Calculated properties

Ba2AuCu(110) surface (Fm-3m), 5.5 Å thick layer | DFT (PBEsol) | work function φ 2.20 eV